Simulation summary

Crystal, System, Method, C 2p share of the orbital emptied by vertical ionization [%], In 5p share of the orbital emptied by vertical ionization [%], H 1s share of the orbital emptied by vertical ionization [%], Root-mean-square radius of the orbital emptied by vertical ionization [Å]
gaseous InMe2(O2CH), name: (formato)dimethylindium, ωB97M-V//ωB97X-D3(BJ), 78, 10, 5, 2.1